Within r2SCAN+rVV10, Cu₃Pd in Pm3̄m, No. 221 (constrained to the PdAu₃ lattice) is found to have a lowest optical phonon at the zone centre (negative if imaginary) of 53.79 cm⁻¹.